{"compound": "HoSc2Mn9", "space_group": "R-3m", "system": "double counting: fixed, bands: r2scan, kelvin: 600", "method": "r²SCAN+DMFT at 600 K with a fixed double counting, paramagnetic, with an assumed rate for phonons", "resistivity at 600 K by DMFT [μΩ cm]": 144, "Seebeck coefficient at 600 K by DMFT [μV/K]": 0.0}
{"compound": "orthorhombic perovskite NdRuO3", "system": "double counting: following, bands: r2scan, kelvin: 600", "method": "r²SCAN+DMFT at 600 K, paramagnetic, with an assumed rate for phonons", "resistivity at 600 K by DMFT [μΩ cm]": 695}
{"compound": "Ba2 Cr1 Ni1 O12 Os2 Sr2", "space_group": "#166", "system": "double counting: following, bands: r2scan, kelvin: 600", "method": "r²SCAN+DMFT at 600 K, paramagnetic, with an assumed rate for phonons", "remark": "with mostly assumed scattering", "resistivity at 600 K by DMFT [μΩ cm]": 191, "Seebeck coefficient at 600 K by DMFT [μV/K]": -13}
{"compound": "Co3 Ge2 Zr1", "space_group": "#12", "method": "r²SCAN+DMFT at 600 K with a fixed double counting, paramagnetic, with an assumed rate for phonons", "remark": "with mostly assumed scattering", "resistivity at 600 K by DMFT [μΩ cm]": 141, "paramagnet's Seebeck coefficient at 600 K by DMFT [μV/K]": 0.0}
{"compound": "SnVO2", "space_group": "R-3m", "method": "r²SCAN+DMFT at 600 K, paramagnetic, with an assumed rate for phonons", "remark": "with mostly assumed scattering", "resistivity at 600 K by DMFT [μΩ cm]": 22}
{"compound": "Ni13O14", "space_group": "R-3", "system": "double counting: following, bands: r2scan, kelvin: 600", "method": "r²SCAN+DMFT at 600 K, paramagnetic, with an assumed rate for phonons", "resistivity at 600 K by DMFT [μΩ cm]": 354, "Seebeck coefficient at 600 K by DMFT [μV/K]": 57}
{"compound": "Al2 Co4 Mn1 Sc1", "space_group": "#141", "method": "r²SCAN+DMFT at 600 K with a fixed double counting, paramagnetic, with an assumed rate for phonons", "resistivity at 600 K by DMFT [μΩ cm]": 247}
{"compound": "Ca4 Mn8 Na4 Sb5 Sn3", "space_group": "#99", "method": "r²SCAN+DMFT at 600 K with a fixed double counting, paramagnetic, with an assumed rate for phonons", "resistivity at 600 K by DMFT [μΩ cm]": 1397, "paramagnet's Seebeck coefficient at 600 K by DMFT [μV/K]": -30}